Simulation summary

formula	symmetry	system	method	remark	calculated smallest direct gap [eV]	measured
InScO3	R-3	-	PBEsol0	-	5.685	-
alpha-MgCl2	-	pressure: 2 GPa	r2SCAN+rVV10	-	6.474	MgCl2 (R-3m) at ambient pressure: band gap 9.2 eV
W2Mo2S3Te5	Pm	-	PBE0@PBE	doubtful: the step to a band edge, which was taken from another method's bands, may not hold here	1.446	-
ZnPtO2	P4/nmm	-	WC	-	0.810	-
AgI	F-43m	initially cubic ZB	GGA-PBE	-	1.335	band gap 2.8 eV (zincblende)
MgNa2Se2	Ibam	+1.2% strain applied along the [001] axis	DFT-LDA	-	2.075	-
AlGaInSb3	Imm2	-0.5% strain applied along the [001] axis	GGA-PBEsol	-	0.211	-
Zr2SnBaO6	Pmm2	-	HSE06@PBE	-	4.196	-